DFT results

| crystal | symmetry | system | method | remark | result |
|---|---|---|---|---|---|
| Ge2BiSb3Te8 | - | 2D form, +2.25% equibiaxial in-plane strain | DFT-PBE | doubtful: the gap is so narrow that the bands may be crossed or inverted | calculated lowest direct band-gap energy E_dir 0.377 eV |
| rorisite (CaFCl) | P4/nmm | - | GW (G₀W₀@PBE) | - | calculated band gap 8.71 eV |
| ordered Nb0.4Ta0.6C | C2/m | - | DFT-PBE | - | mean atomic volume 11.2 Å³/atom |
| Ta6NbC7 | Immm | - | DFT-PBEsol | - | DOS near E_F (about ±0.4 eV) 0.318 states/eV per atom |